First-principles data

- fcc Li (001), film thickness 17.2 Å: DFT (PBE) E<sub>surf</sub> 0.49 J/m^2
- Ge2 Ni1 Ru1 (001) (space group P2<sub>1</sub>, no. 4), film thickness 4.7 Å: DFT (PBE) (remark: doubtful: it includes the strain energy of another functional's geometry) E<sub>surf</sub> 1.07 J/m^2
- Cd4 Hg1 S5 (11-20) (space group R3m, no. 160), film thickness 4.1 Å: MACE-MPA-0 (machine-learned potential) E<sub>surf</sub> 0.23 J/m^2
- As1 Ga3 N2 (010) (space group Cmc2<sub>1</sub>, no. 36), film thickness 8.9 Å: DFT (PBEsol) E<sub>surf</sub> 1.06 J/m^2